Simulation summary

[r2SCAN] tetragonal Ag₃GeS₄ (space group #121): bare conduction-electron plasma energy Ep = 2.24 eV, smallest principal Drude plasma energy ħω_p = 2.12 eV, energy of the lowest plasmon mode = 1.34 eV, width of the transparency window above the plasmon = 0.00 eV, solar absorptivity of the opaque material = 74 %, fraction of daylight transmitted by a 10-nm-thick film = 87 %
[HSE06] orthorhombic Pd₂GaBi (space group #59): theoretical band-gap energy (incl. SOC) = 0.00 eV
[r2SCAN] rhombohedral LiZn₄As₃ (space group #166): energy above the convex hull = 29 meV per atom, cohesive energy of the solid = 2.35 eV per atom, ρ_calc = 5.38 g/cc
[r²SCAN+rVV10] monoclinic LiSn₂SbTe₄ (space group #10): atomic volume = 29.6 A^3/atom
[r2SCAN] LaRhGeSi (space group P21/m): Vzz at the Ge nucleus = -10.1 ×10²¹ V/m², η of the EFG at Ge = 0.64, abs(CQ) for Ge = 47.7 MHz, maximum germanium nuclear quadrupole resonance (NQR) frequency = 7.68 MHz, Vzz at the Si nucleus = -2.73 ×10²¹ V/m², η of the EFG at Si = 0.44
[r2SCAN] tetragonal La₂RuRh₃Ge₄ (space group #115): La 5d contribution to N(EF) in states per eV per La atom = 0.53, La 4f contribution to N(EF) in states per eV per La atom = 0.066, Ru 4d contribution to N(EF) in states per eV per Ru atom = 0.46, Rh 4d contribution to N(EF) in states per eV per Rh atom = 0.33, Ge 4s contribution to N(EF) in states per eV per Ge atom = 0.023, Ge 4p contribution to N(EF) in states per eV per Ge atom = 0.19
[r²SCAN+rVV10] BaSeS2 (space group P-421m): ΔE(VB1–VB2) = 0.00 eV
[r2SCAN] rhombohedral BaIr₂O₆ (space group #146): D(EF) = 0.29 per eV per atom
[r2SCAN] monoclinic Ca₃Ir₂B (space group #15): real permittivity ε′ at 633 nm = -1.8, imaginary part of the dielectric function at 633 nm = 8.9
[r2SCAN] monoclinic Rb₄U₃O₈(AsO₄)₂ (space group #11): ΔE(VB1–VB2) = 0.00 eV
[r²SCAN+U] monoclinic FeAu₃O₆ (space group #12): occupation n_3d per Fe atom = 5.6, VBM-referenced center of mass of the occupied Fe 3d partial DOS = -6.29 eV, occupation n_5d per Au atom = 8.8, VBM-referenced center of mass of the occupied Au 5d partial DOS = -4.33 eV, occupation n_2p per O atom = 5.0, VBM-referenced center of mass of the occupied O 2p partial DOS = -3.74 eV
[r2SCAN] monoclinic Ca₃Sm₂PuN₆ (space group #12): effective density of states at the valence band edge at room temperature = 4e+19 cm⁻³, energy offset ΔE to the next same-spin valence band = 0.74 eV, energy separation between the spin-up and spin-down valence-band maxima = 0.97 eV
[r2SCAN] MnPd7Au4 (space group P-1): D(EF) = 0.48 per eV per atom
[r2SCAN] tetragonal V₂AuGa (space group #129): spectral reflectance R(λ) at 450 nm = 55 %, spectral reflectance R(λ) at 550 nm = 53 %, spectral reflectance R(λ) at 633 nm = 49 %, spectral reflectance R(λ) at 650 nm = 49 %
[r2SCAN] GdRuB2 (space group Pnma): single-crystal elastic constant C44 = 133 GPa, single-crystal elastic constant C55 = 112 GPa, single-crystal elastic constant C66 = 99.7 GPa
[r2SCAN] banalsite (Na₂BaAl₄Si₄O₁₆) (space group #45): average Na Bader charge = 0.90 e, average Ba Bader charge = 1.67 e, average Al Bader charge = 2.58 e, average Si Bader charge = 3.33 e, average O Bader charge = -1.70 e
[r²SCAN+rVV10 shifted to the HSE06 gap] Ag2SnTe2S (space group Cmc21): n (E ∥ a, λ = 589 nm) = 3.04, refractive index along the b axis at 589 nm = 3.01, RI at 589 nm (along c) = 3.35
[r2SCAN] orthorhombic MgIr₆Ga₅ (space group #65) (remark: metallic, and in good metals electrons carry most of the heat): K/G = 2.27, longitudinal wave velocity = 4.94 km/s, shear wave velocity = 2.60 km/s, mean sound speed = 2.91 km/s, θ_Debye = 361 K, theoretical minimum κL = 0.98 W/m·K
[r2SCAN] α-BaAl₂Ge₂: ε2^inter(3 eV) = 27, ε2^inter(5 eV) = 8.0
[r2SCAN] tetragonal La₁₂In₃Sn (space group #123): single-crystal elastic constant C11 = 60.7 GPa, single-crystal elastic constant C12 = 24.8 GPa, single-crystal elastic constant C13 = 25.8 GPa, single-crystal elastic constant C33 = 61.4 GPa, single-crystal elastic constant C44 = 27.3 GPa, single-crystal elastic constant C66 = 27.8 GPa
[r2SCAN] tetragonal LaPdAl₃ (space group #119): D(EF) = 0.44 per eV per atom
[r2SCAN] BaF (space group R-3m): ε2^inter(0.5 eV) = 27, ε2^inter(0.75 eV) = 17, ε2^inter(1 eV) = 11, ε2^inter(1.25 eV) = 9.0, ε2^inter(1.5 eV) = 8.9, ε2^inter(2 eV) = 6.0
[r2SCAN] orthorhombic Zr₂AuGa₃ (space group #69): atomic volume = 17.9 A^3/atom
[r2SCAN] orthorhombic ScCu₂Zn₅ (space group #71): G-modulus = 36.3 GPa, elastic modulus (E) = 96.3 GPa, negative ratio of transverse to axial strain = 0.33, ρ_calc = 7.10 g/cc, K = 83.0 GPa, universal anisotropy = 6.1